(010)-oriented ordered NiGe₀.₅Si₀.₅ surface (Pmc2₁), film thickness 11.2 Å
functional: BLYP
density of states within about 0.2 eV of the Fermi level: 0.487 states/eV per atom